compound & system & theory & remark & result \\
\hline
SiH$_{2}$Cl* dissociation to SiHCl* + H* on the NiSi(111) surface exposing both Ni and Si & - & harmonic transition-state theory on RPBE//rev-vdW-DF2 & - & log10(k$_{1}$/s⁻¹), forward step, T = 200 °C 7.7; log10(k$_{1}$/s⁻¹), forward step, T = 300 °C 8.6; log10(k$_{1}$/s⁻¹), forward step, T = 400 °C 9.2; lg(k$_{rev}$/s⁻¹) at 300 °C, site-normalised, unit coverages 4.3 \\
non-crystalline Nb$_{2}$O$_{5}$ & reaction Nb-O + H2O → Nb-OH + H-O of one molecule with one Nb-O bond, single typical site: bond length 2 Å, Nb under attack with 6 O neighbors, departing O with 2 Nb neighbors and a bond angle of 163° & r2SCAN on r2SCAN+rVV10 geometries & not checked against measurements; a learned potential made the glass; other bonds change too; the search is unsure in glasses with a metal & ΔE(free molecule + empty glass → pre-reaction complex) -0.62 eV \\
water-solvated [Ni(H$_{2}$P$_{2}$O$_{7}$)(H$_{2}$O)$_{5}$] complex & octahedral, triplet, ligand bound by 1 phosphoryl O, protonated at phosphoryl O ×2; ligand, in any protonation state: pyrophosphate & ωB97M-V/SMD//B3LYP-D4 with no outer waters & - & highest occupied MO energy -10.527 eV; LUMO energy level (E$_{LUMO}$, potentially a diffuse state) 0.536 eV; Gibbs energy of solvation in a continuum solvent -234.8 kJ/mol; total dipole moment 16.88 D \\
amorphous In-Ga-Zn-O (In:Ga:Zn = 1:2:1) & Ga atom (bonded to 4 O; 3.79 Å from the defect) at an O vacancy holding two H (charge 0; as two H on metals; the missing O was bonded to 3 In; nearest metals In at 2.1 Å, In at 2.1 Å, In at 2.1 Å, Ga at 3.2 Å and Zn at 3.7 Å) & r2SCAN & not checked against measurements; a learned potential made the glass; with the core hole its sign may differ & initial-state Ga 1s core-level binding energy shift relative to the Ga average in the defect-free film -0.02 eV; defect-induced initial-state shift in the Ga 1s binding energy of the same atom 0.00 eV \\
gaseous MgH(vinyl) & name: hydrido(vinyl)magnesium & ωB97M-V without VV10//ωB97X-D3(BJ) & not checked against measurements & orientationally averaged static electronic polarizability 8.34 Å3 \\
added chlorine atom in amorphous Ti$_{37}$Al$_{27}$C$_{36}$ & mean of the values at each cell's most stable position & r2SCAN & a most stable site has a host atom moved to another place, and a lower one may have been missed; a learned potential made the glass & distance from Cl to the nearest host atom 2.40 Å; coordination number of Cl 4 \\
pair of neutral Rb and Ag atoms in vacuum & lowest-lying state found, classical elastic scattering, repulsive part of the interaction, vs. relative kinetic energy & scalar-relativistic ωB97M-V & not checked against measurements & elastic momentum-transfer cross section Q$_{m}$ at 100 eV 4.81 Å²; elastic momentum-transfer cross section Q$_{m}$ at 300 eV 3.07 Å²; elastic momentum-transfer cross section Q$_{m}$ at 1000 eV 1.75 Å²; elastic momentum-transfer cross section Q$_{m}$ at 3000 eV 0.911 Å² \\
NHNH(a) → 2 NH(a) over W(110) & - & harmonic transition-state theory on r2SCAN+rVV10//rev-vdW-DF2 & the same calculation in rev-vdW-DF2 missed its lab check on barriers & log10(k$_{1}$/s⁻¹), forward step, T = 200 °C 11.9; log10(k$_{1}$/s⁻¹), forward step, T = 300 °C 12.2; log10(k$_{1}$/s⁻¹), forward step, T = 400 °C 12.4; lg(k$_{rev}$/s⁻¹) at 300 °C, site-normalised, unit coverages -13.0; common logarithm of the reaction probability per molecule striking the surface from the gas at 300 °C 0.0 \\
hydroxylated α-Al2O3(1-102), with 4.1 terminal OH and 4.1 bridging OH per nm² & band of the O-H stretch of hydrogen-bonded OH bonded to three Al (5 modes per cell), 1.2 nm² cell & PBEsol & - & average length of the stretching bonds 1.054 angstrom \\
clean (10-10) surface of AlN & surface Al atom (bonded to 3 N, and to C of the adsorbate; level with the adsorbate-free surface's top heavy atom) beside reacted AlMe3 (split into C2H6Al (on Al and N) and CH3 (on Al)), coverage = 1.08/nm2 & PBEsol ΔSCF on r2SCAN+rVV10 geometries & its lab check passed, but had no case like this; other products may be lower & binding energy offset of the aluminum 2p3/2 photoemission peak from the substrate's own peak 0.73 eV \\
amorphous SiO$_{2}$ surface with an OH density of 4.1 nm⁻² & inhibitor layer of CF3COOH (bound by CF3COOH + OH* → C2O2F3* + H2O), supercell area of 1.45 nm² & HSE06-D3(BJ)//r2SCAN+rVV10 & r2SCAN+rVV10 missed its lab check on layers' densities and losses; one patch of a glass that a learned potential made; the slab has a lower form & reaction energy per added molecule from 0 to 0.7 per nm² -0.09 eV; reaction energy per added molecule from 0.7 to 1.4 per nm² 0.27 eV; reaction energy per added molecule from 1.4 to 2.1 per nm² 0.21 eV; reaction energy per added molecule from 2.1 to 2.8 per nm² 0.14 eV; reaction energy per added molecule from 2.8 to 3.4 per nm² 0.38 eV; reaction energy per added molecule from 3.4 to 4.1 per nm² 0.99 eV \\
a-Si$_{3}$N$_{4}$ with 4.3 NH$_{2}$/nm² and 4.3 NH/nm² & trichloro(cyclopentadienyl)hafnium adsorbed on a full inhibitor layer of acetic acid (bound by AcOH + NH2* → C2H3O2* + NH3; 4.3 per nm²), supercell area of 1.16 nm² & r2SCAN+rVV10 & one patch of a glass that a learned potential made; the slab has a lower form & nearest-neighbour distance from the molecule's Cl to surface H 2.30 angstrom; nearest-neighbour distance from the molecule's Hf to surface N 2.58 angstrom; nearest-neighbor distance from the molecule's Hf to inhibitor O 2.17 angstrom; precursor Hf height relative to the top of the undisturbed layer (highest heavy atom) -0.3 angstrom; adsorbate net charge from Bader analysis -0.07 e \\